formula; symmetry; system; method; remark; result
HfZrO4; Pc; complex of Y substituting for Hf and an O vacancy defect, polar o-phase, (001) planes stacked Hf/Zr/Hf/Zr, q = +1, O site with 2 × d(Hf–O) of 2.04–2.13 Å and 1 × d(Zr–O) of 2.17 Å; r2SCAN meta-GGA; such values missed their lab check; "O 1s EB(defective) − EB(pristine) in the initial-state picture for an atom 3.7 Å from the defect centre 0.17 eV; O 1s binding energy shift from the defect-free crystal in the initial-state approximation, for one atom 4.9 Å from the defect centre (lower value of 2 site types at this distance) 0.29 eV; oxygen 1s initial-state chemical shift in binding energy, referenced to the perfect lattice and averaged over the 2 atoms in the higher-valued of 2 distinct sets lying 4.9 Å from the centre of the defect 0.40 eV"
α-quartz SiO2; P3221; interstitial O, q = +1, S = 1/2, approximately C1 symmetry; r2SCAN on HSE06 geometries; -; "integrated spin density summed over all O sites 1.01 electrons; integrated spin density summed over all Si sites -0.01 electrons"
GaCl(OH) + Cl⁻ channel of DEA to gaseous GaCl2(OH); -; -; ωB97M-V//ωB97X-D3(BJ); not checked against measurements; 0 K thermochemical threshold energy 0.60 eV
K6ZnBi5; Pmmn; r2SCAN structure, axes a < c < b; r2SCAN + spin-orbit coupling + Boltzmann transport with a constant mean free path; "the same calculation in r2SCAN missed its lab check; without dispersion, so weakly bound layers or chains may lie too far apart; its Fermi surface is small, so slight doping could change this greatly; the mean Hall coefficient's sign depends on the scattering that is assumed; so anisotropic that a polycrystal's value can lie far from the mean; numerically unsure, as it hardly conducts in one direction"; apparent Hall density at T = 295 K based on the magnitude of the average RH 0.0105 ×10²² cm⁻³
AlAs; -; Ta interstitial defect; DD-RSH-CAM; "a lower state may be missing; spin-orbit coupling matters here, and is left out; less sure for a partly filled d or f shell; a charge may not be stable; this method missed its lab check"; "(0/-1) charge transition level above the VBM 2.14 eV; (0/-1) charge transition level below the CBM 0.09 eV"
the gas-phase dissociation BMe2F → BMeF + CH3; -; -; CCSD(T)//ωB97X-D3(BJ); not checked against measurements; bond dissociation energy D_0 4.50 eV
gas-phase complex formed between MoCl5 and HN(CH3)2 before protolysis releases HCl and leaves Mo(N(CH3)2)Cl4; -; multiplicity: doublet; ωB97X-D3(BJ); -; "length of the Mo–Cl bond that is cleaved in the reaction 2.29 angstrom; MBO of the Mo–Cl bond that breaks in the reaction 1.07; length of the H–N bond that is cleaved in the reaction 1.02 angstrom; MBO of the H–N bond that breaks in the reaction 0.94; Mo-N bond distance (bond that forms during the reaction) 2.31 angstrom; MBO of the Mo–N bond that forms in the reaction 0.44"
amorphous 3:1:1 indium-gallium-zinc oxide; -; "O atom (bonded to 2 In and 2 Zn; to 1 In and 2 Zn without the defect; 3.28 Å from the defect) at an O vacancy (charge +2; the missing O was bonded to 4 In; nearest metals In at 2.3 Å, In at 2.4 Å, In at 2.5 Å, In at 2.6 Å and In at 3.6 Å)"; LAK on r2SCAN geometries; "such values missed their lab check; a learned potential made the glass; the sign means little, as η is near 1"; C_Q (e²qQ/h) of ¹⁷O 2.73 MHz
the aqueous cleavage of the Si-O bond of Si(OH)3-OAl(OH)3⁻ (a cluster model of a silicate of Al) by water (helped by H3PO4); -; 3 further explicit waters, etchant at 1 mol/L, associative path; r2SCAN-D4/SMD//B3LYP-D4; "this method missed its lab check; the change with temperature is unreliable; the metal has fewer neighbors than in many solids, so may react far more easily than its film; the metal may hold too few waters; forms with a further bridge, which can be much lower, were left out"; "common logarithm of the transition-state theory (TST) rate per bond per second in 1 molar etchant at 80 °C 1.2; common logarithm of the transition-state theory (TST) rate per bond per second in 1 molar etchant at 160 °C 1.9"
gas-phase reaction Al(CH3CH(CH2)CH3)2(Me-amd) → Al(CH3CH(CH2)CH3)(Me-amd) + CH3CH(CH2)CH3; -; Me-amd: N,N'-dimethylacetamidinate; a collision-limit estimate on ωB97M(2)//PBE0-D3(BJ) with Lindemann falloff; not checked against measurements; upper bound on the rate constant as log10(k/s⁻¹), 300 °C, 100 Pa N2 -10.7
Sc substituting for Al at the coincidence interface of Al3Sc(111) with Ti(0001); -; substituting for Al 3.6 Å from the interface plane, one antisite atom per 0.87 nm², matched at 1:4 surface cells, rotated by 0°, Ti strained by -1.6% and -1.6%; r2SCAN meta-GGA; "not checked against measurements; an idealized interface, with no sites tried inside the Ti"; segregation energy from substitutional solution in the Al3Sc bulk (negative when the solute is bound) -0.14 eV
AlN; -; complex of Zn substituting for Al and a N vacancy defect, charge 0, atom: Al with 3 N at 1.87 to 1.88 Å, 1.9 Å from the defect; r2SCAN meta-GGA; the vacancy's electrons may be shared out unevenly; "ground-state Bader charge of Al 1.93 e; defect-induced change in the Bader charge on aluminum -0.48 e"
O-transfer step from adsorbed CCCHO to the Mo(111) surface, CCCHO* → CHCC* + O*; -; -; r2SCAN+rVV10//rev-vdW-DF2; not checked against measurements; energy of reaction with all species adsorbed separately -0.93 eV
Co; Fm-3m; H–vacancy complex, ferromagnetic phase, 5 Co in the first shell of H, counting vacancy creation, H2 gas as the hydrogen source; r2SCAN on rescaled RPBE geometries; "not checked against measurements; this functional tends to overestimate metals' moments"; "heat of solution without zero-point correction 1.78 eV; heat of solution with the ZPE correction calculated in RPBE 1.78 eV"
Al0.25Ga0.75N(0001)–Al2O3 interface structure; -; "N atom (bonded to 1 Al at 1.90 Å and 3 Ga at 1.95 to 1.96 Å; 6.1 Å into the Al0.25Ga0.75N from the interface at the N face (000-1) of Al0.25Ga0.75N) in a stack"; HSE06 hybrid DFT; "one small model of the interface; the glass has partly ordered"; nitrogen partial atomic charge (IAO scheme, ground state) -0.91 e
clean Pt(111) surface; -; "reaction MoCl5 → MoCl4* + Cl* at a full inhibitor layer of (dimethylamino)trimethylsilane (bound by SiMe3(NMe2) → SiC5H14N* + ½ H2; 1.8 per nm²), less one molecule per cell,, A = 1.67 nm² per cell"; r2SCAN+rVV10; an unconfirmed saddle; "Bader net atomic charge of the reacting Mo at the saddle point 1.68 e; Bader net atomic charge of the reacting Cl at the saddle point -0.44 e"
dissociative electron attachment to gas-phase Ga(O)H yielding GaO⁻ + H; -; -; ωB97M-V//ωB97X-D3(BJ); not checked against measurements; 0 K thermochemical threshold energy 0.42 eV
bond cleavage in isolated HC3N⁻ giving NCC⁻ + CH; -; parent molecule: cyanoacetylene; ωB97M-V//ωB97X-D3(BJ); not checked against measurements; 0 K dissociation energy 6.46 eV
gas-phase reaction MoOF4 + Si(NH2)4 → Mo(NHSi(NH2)3)(OH)F4; -; "second reactant: a molecular model of an amino group; surface modeled: silicon nitride"; ωB97M-V//ωB97X-D3(BJ); "not checked against measurements; another of the model's groups binds in the highest saddle, which may lie too low; part of the path wasn't followed, so the barrier may be higher"; enthalpy of activation at 298 K (singlet pathway, from separated reactants) 89.6 kJ/mol
amorphous In-Zn-O (In:Zn = 2:1) containing one interstitial O2 molecule; -; -; HISS; "a learned potential made the glass; not checked against measurements, and a related check on crystals missed"; "σ[ε(0/-2)] across void-adjacent sites 0.26 eV; σ[ε(0/-1)] across void-adjacent sites 0.35 eV; σ[ε(-1/-2)] across void-adjacent sites 0.40 eV"
(Lu, Ta) co-doped monoclinic HfO2 (P21/c) with 6.25% Lu and 6.25% Ta on the cation sites; -; fully relaxed Hf28Lu2Ta2O64 supercell, one special quasi-random structure; r2SCAN+rVV10; -; "effective number of nearest neighbors of O 3.4; average bond distance of O to its bonded neighbors 2.124 angstrom"
H at an interstitial site in amorphous In-Ga-Zn oxide (In:Ga:Zn = 4:1:1 at. ratio); -; structure 1, 174 atoms per cell; HSE06 (relaxed in HSE06) + transition-state theory with r2SCAN prefactors; "a learned potential made the glass; the activation energy is too high, to judge by measurements"; "Arrhenius activation energy of the defect diffusivity (q = +1, 100–400 °C) 1.55 eV; log10 of the diffusion pre-exponential factor D0 in cm²/s, charge state +1, 100 to 400 °C -1.0"
amorphous 4:2:3 indium-gallium-zinc oxide; -; "O atom (bonded to 2 In, 1 Ga and 1 Zn; 3.90 Å from the defect) at an O vacancy holding two H (charge 0; as two H on metals; the missing O was bonded to 3 In; nearest metals In at 1.9 Å, In at 2.2 Å, In at 2.3 Å, Zn at 2.9 Å and Zn at 3.2 Å)"; HSE06 on r2SCAN geometries; "such values missed their lab check; a learned potential made the glass"; C_Q (e²qQ/h) of ¹⁷O -3.16 MHz
GaN(0001), with OH on three in four of the top Ga atoms and H2O on the rest, after adsorbing 1.9 HF per nm²; -; reaction HF(g) → HF(surface, split or whole), 1.05 nm² cell; rev-vdW-DF2//r2SCAN+rVV10; "not checked against measurements; the polar slab has an unscreened field; the starting surface has a lower form"; "mean energy change of the reaction on going from zero to this coverage -1.07 eV; interval-averaged reaction energy (coverage from 1.0/nm² to the current coverage) -0.97 eV"
fluorinated anatase TiO2(101), with 5.2 terminal F and 5.2 bridging F per nm²; -; "surface O atom (bonded to 3 Ti; 2.0 Å below the surface's top heavy atom; one of 6 alike)"; r2SCAN ΔSCF on r2SCAN+rVV10 geometries; its lab check passed, but had no case like this; "O 1s photoelectron peak position on a vacuum-referenced binding-energy scale calibrated with one experimental line 537.49 eV; ΔEB(O 1s) relative to the substrate line 0.15 eV; initial-state component of the O 1s binding energy shift with respect to the substrate line -0.10 eV; final-state component of the O 1s CLS (referenced to the substrate line) 0.25 eV"
(2,4-dimethylpentadienyl)(ethylcyclopentadienyl)ruthenium adsorbed on hydroxylated monoclinic HfO2(-111), with 2.3 terminal OH and 2.3 bridging OH per nm²; -; undissociated, 0.76 molecules/nm²; ωB97M-V//r2SCAN+rVV10; not checked against measurements; adsorbate binding energy Eb (more negative = stronger binding) -1.27 eV
clean Ru(0001) surface; -; "reaction [C2H2N3]H* + HfCp(NMe2)3 → [C2H2N3]Hf(C5H5)(NMe2)2* + HNMe2 (HfCp(NMe2)3 = (cyclopentadienyl)tris(dimethylamido)hafnium) at a full inhibitor layer of 1,2,4-triazole (bound by triazole → C2H3N3*; 3.8 per nm²), less one molecule per cell,, A = 1.57 nm² per cell"; r2SCAN+rVV10; "not checked against measurements; an unconfirmed saddle"; "ΔE‡ relative to the separated reactants -1.10 eV; activation barrier from the adsorbed state 0.24 eV"
adsorbed C2H2 on clean TiN(100); -; undissociated, 0.86 molecules/nm²; rev-vdW-DF2; -; shortest C(adsorbate)-Ti(surface) bond length 2.17 angstrom
otherwise H-passivated Si(001)-2×1 surface; -; "reaction SiH2Cl2(g) → SiH2Cl* + Cl* (dissociative adsorption; SiH2Cl goes to the Ge atom and Cl to the Si atom) at the two atoms of one dimer (bare Si and bare Ge), A = 2.36 nm² per surface cell"; transition-state theory on r2SCAN+rVV10; this method missed its lab check on barriers; "log10 of the rate constant in s⁻¹ from the adsorbed state at 800 °C 11.2; log10 of the rate constant in s⁻¹ from the adsorbed state at 1000 °C 11.3"
SF6 adsorbed on H-terminated Si(111), with one H on each top Si atom; -; undissociated, 0.87 molecules/nm²; r2SCAN+rVV10; not checked against measurements; adsorbate binding energy Eb (more negative = stronger binding) -0.17 eV
gaseous AlH(OSiH3)⁺; -; singlet, cation of: hydrido(siloxo)aluminium; ωB97X-D3(BJ); -; "Hirshfeld charge on Al 1.09 e; partial charge (Hirshfeld) of the lone H on central Al -0.02 e; Hirshfeld charge on the siloxo ligand -0.07 e"
isolated neutral Li–Xe atom pair; -; lowest state found, V(r)/(Z_1Z_2e²/4πε_0r); scalar-relativistic r2SCAN; not checked against measurements; "screening function χ at an internuclear separation of 2.4 Å 0.000478; screening function χ at an internuclear separation of 2.6 Å 0.000298; screening function χ at an internuclear separation of 2.8 Å 0.000198; screening function χ at an internuclear separation of 3 Å 0.000138; screening function χ at an internuclear separation of 3.25 Å 8.59e-05; screening function χ at an internuclear separation of 3.5 Å 4.54e-05"